Computed values

compound	symmetry	case	functional	slab thickness between the outermost non-H nuclei [Å]	closest contact distance among atoms other than hydrogen [Å]
ordered Si<sub>0.5</sub>Sn<sub>0.5</sub>	I2<sub>1</sub>3, #199	(001) slab, 10.7 Å film, hydrogen-capped	r²SCAN	8.909	2.380